Simulation summary

- TiVRu2 [P4/mmm]: revTPSS (remark: doubtful: it includes the strain energy of another functional's geometry) mixing energy relative to VRu and TiRu in the Pm-3m structure 8.063 meV atom⁻¹